Q: What does r2SCAN+rVV10 give for InYNa$_{2}$Br$_{6}$ in R3, No. 146?
A: The average electron effective mass is 2.60 m_e.